First-principles data

## tetragonal Ga2CuTe4 (I-42m, No. 121)
r2SCAN results
modulus of rigidity: 17 GPa
Young's modulus: 43 GPa